First-principles data

Calculations on Ga incorporated on the Al sublattice paired with Zn incorporated on the Al sublattice (Ga_{Al}–Zn_{Al}) in wurtzite aluminum nitride (P6_3mc) (charge +1, spin 1, about Cs symmetry, nucleus: N with 2 Al at 1.90 Å, 1 Ga at 1.98 Å and 1 Zn at 2.11 Å, 3.25 Å from the atom with the most spin) with r²SCAN on HSE06 geometries yield a ¹⁴N quadrupole coupling constant e²qQ/h of 4.04 MHz and a N↑ − N↓ in the atom's Voronoi cell of 0.485 electrons.